Calculated properties

## H-terminated Si(100)-(2×1) (one H per dimer atom), one impact of a neutral 50 eV Ar atom, incident along the normal, on a line that passes 1.92 Å from Si 1.2 Å below the top and 0.14 Å from Si 2.5 Å below the top, slab at 0 K, at the moment of the greatest force on the projectile
r2SCAN+rVV10 on r2SCAN geometries results
remark: not checked against measurements; one trajectory, not a mean
system potential energy measured from that of the unperturbed target and the free projectile: 24.25 eV

## bare W(100), one impact of a neutral 15 eV He atom, incident along the normal, on a line that passes 1.29 Å from W at the top and 1.64 Å from W at the top, slab at 0 K, at the moment of the greatest force on the projectile
RPBE on r2SCAN geometries results
remark: not checked against measurements; one trajectory, not a mean
system potential energy measured from that of the unperturbed target and the free projectile: 11.91 eV

## clean (-111) surface of monoclinic HfO2, one impact of a neutral 50 eV Ar atom, incident along the normal, aimed at a point 0.1 Å from the highest atom, which is O, on a line that passes 0.10 Å from O at the top and 1.82 Å from Hf 0.9 Å below the top, slab at 0 K, at the moment of the greatest force on the projectile
PBEsol on r2SCAN geometries results
remark: not checked against measurements; one trajectory, not a mean
system potential energy measured from that of the unperturbed target and the free projectile: 22.05 eV

## MoS2 monolayer, one impact of a neutral 25 eV Ar atom, incident along the normal, aimed at a point 0.1 Å from the middle of the widest gap between the top atoms, on a line that passes 1.73 Å from S at the top and 1.87 Å from S at the top, slab at 0 K, at the moment of the greatest force on the projectile
DFT-r2SCAN results
remark: not checked against measurements; one trajectory, not a mean
system potential energy measured from that of the unperturbed target and the free projectile: 11.10 eV

## pristine Pt(111), one impact of a neutral 4 eV Xe atom, incident axis tilted 45° from the surface normal, two top-layer Pt atoms 1.31 and 1.61 Å off axis, slab T = 0 K, at the time step of largest force on the projectile
PBEsol on r2SCAN geometries results
remark: not checked against measurements; one trajectory, not a mean
system potential energy measured from that of the unperturbed target and the free projectile: 0.97 eV

## C(0001) (graphite), one impact of a neutral 48 eV Ar atom, incident along the normal, on a line that passes 0.70 Å from C at the top and 0.72 Å from C at the top, slab at 0 K, at the moment of the greatest force on the projectile
RPBE on r2SCAN geometries results
remark: not checked against measurements; one trajectory, not a mean
system potential energy measured from that of the unperturbed target and the free projectile: 21.37 eV

## pristine Ru(0001), one impact of a neutral 25 eV H atom, perpendicular incidence, nominal impact point 0.1 Å from the topmost Ru, incidence axis 0.10 Å from Ru in the top layer and 1.48 Å from Ru 2.0 Å below that layer, Ts = 0 K, evaluated at the projectile's force maximum
r2SCAN+rVV10 on r2SCAN geometries results
remark: not checked against measurements; the pseudopotentials make the closest collision's repulsion too high; one trajectory, not a mean; leaves out the loss to the electrons, which may be larger
system potential energy measured from that of the unperturbed target and the free projectile: 24.66 eV

## rearranged form of amorphous Si3N4 with NH2 and NH, one impact of a neutral 25 eV Ar atom, incident along the normal, aimed at a point 0.1 Å from the highest Si atom, on a line that passes 0.60 Å from H 0.7 Å above the top and 0.66 Å from N at the top, slab at 0 K, at the moment of the greatest force on the projectile
r2SCAN+rVV10 on r2SCAN geometries results
remark: not checked against measurements; one trajectory, not a mean; a learned potential made the glass
system potential energy measured from that of the unperturbed target and the free projectile: 7.57 eV